According to HSE06 on r2SCAN geometries, an O atom (bonded to 3 Ga at 1.84 to 1.96 Å) (the lower in coupling of 2 such) in amorphous In-Ga oxide (In:Ga = 1:2) (defect-free, quenched sample 2) (remark: such values missed their lab check; a learned potential made the glass) has a ¹⁷O NMR quadrupolar coupling parameter C_Q of 5.34 MHz.